Calculated properties

## TiPtAu (No. 129), (100) face, thickness t = 10.1 Å
PET-OMat-S (machine-learned potential) results
surface energy γ: 1.98 J m-2